Computed values

| Formula | System | Theory | Remark | Solute binding energy relative to a substitutional site in bulk Cu, negative if bound [eV] |
|---|---|---|---|---|
| W at the Σ7 symmetric tilt GB with (321) boundary plane and [-111] rotation axis in fcc Cu | substituted for Cu where the boundary is most open, one solute atom per 0.96 nm² of grain boundary | DFT-r2SCAN | this method missed its lab check | -0.53 |